First-principles data

We ran r²SCAN+U on TlCaUCl6 (P-31c, trigonal) and found that its mean Bader basin volume (Tl) is 34.7 Å³, its mean Bader basin volume (Ca) is 13.2 Å³, its mean Bader basin volume (U) is 22.0 Å³ and its mean Bader basin volume (Cl) is 36.9 Å³.

We ran r²SCAN on Mg2NiPdGa4 (Amm2, orthorhombic) and found that its mean Bader basin volume (Mg) is 6.3 Å³, its mean Bader basin volume (Ni) is 17.9 Å³, its mean Bader basin volume (Pd) is 23.8 Å³ and its mean Bader basin volume (Ga) is 18.6 Å³.

When MgHf3N (Cmcm, orthorhombic) is calculated with r²SCAN, the mean Bader basin volume (Mg) is 6.7 Å³, the mean Bader basin volume (Hf) is 23.3 Å³ and the mean Bader basin volume (N) is 12.2 Å³.

When Nb4RhPt3 (P4/mmm) is calculated with r²SCAN, the mean Bader basin volume (Nb) is 13.3 Å³, the mean Bader basin volume (Rh) is 17.3 Å³ and the mean Bader basin volume (Pt) is 19.2 Å³.